Calculated properties

Crystal  Space group  System  Functional  Result
orthorhombic strontium orthoplumbate  No. 64  gap: HSE06, wavelength: 589, thickness: 500  r²SCAN with independent particles and HSE06's gap  spread of the absorption onset energy E_onset between polarisations 0.18 eV; α at λ = 589 nm 0.00 per μm; theoretical maximum solar cell efficiency for a film 500 nm thick 2.3 %; IPA optical dielectric constant 4.06
Ag2BeSiS4  I-4  gap: G0W0, wavelength: 248, thickness: 500  r²SCAN+rVV10 with independent particles and G0W0's gap  spread of the absorption onset energy E_onset between polarisations 0.26 eV; α at λ = 248 nm 42.32 per μm; theoretical maximum solar cell efficiency for a film 500 nm thick 0.2 %; IPA optical dielectric constant 5.63; Abbe number Vd 20.2
chalcopyrite copper aluminium ditelluride  -  -  r²SCAN+rVV10 with independent particles and HSE06's gap  spread of the absorption onset energy E_onset between polarisations 0.07 eV; IPA optical dielectric constant 8.04; theoretical maximum solar cell efficiency for a film 500 nm thick 14.6 %; α at λ = 589 nm 0.00 per μm
monoclinic Gd2MoO6  -  -  r²SCAN+U with independent particles and r²SCAN+U's gap  spread of the absorption onset energy E_onset between polarisations 0.09 eV; IPA optical dielectric constant 5.12; α at λ = 589 nm 0.00 per μm; theoretical maximum solar cell efficiency for a film 100 nm thick 2.6 %
BaSnGe3O9  P-6c2  gap: HSE06, wavelength: 589, thickness: 500  r²SCAN with independent particles and HSE06's gap  spread of the absorption onset energy E_onset between polarisations 0.35 eV; α at λ = 589 nm 0.00 per μm; theoretical maximum solar cell efficiency for a film 500 nm thick 0.0 %; IPA optical dielectric constant 2.89; Abbe number Vd 50.2
BaZnOS  Cmcm  gap: HSE06, wavelength: 589, thickness: 500  r²SCAN with independent particles and HSE06's gap  spread of the absorption onset energy E_onset between polarisations 0.41 eV; α at λ = 589 nm 0.00 per μm; theoretical maximum solar cell efficiency for a film 500 nm thick 0.2 %; IPA optical dielectric constant 4.57; Abbe number Vd 23.2
triclinic Mg8V5O16  No. 1  -  r²SCAN+U with independent particles and r²SCAN+U's gap  spread of the absorption onset energy E_onset between polarisations 0.25 eV; IPA optical dielectric constant 4.89; α at λ = 589 nm 0.89 per μm; theoretical maximum solar cell efficiency for a film 30 nm thick 2.8 %
rhombohedral MgTiN2  No. 166  -  r²SCAN with independent particles and HSE06's gap  spread of the absorption onset energy E_onset between polarisations 0.50 eV; IPA optical dielectric constant 8.68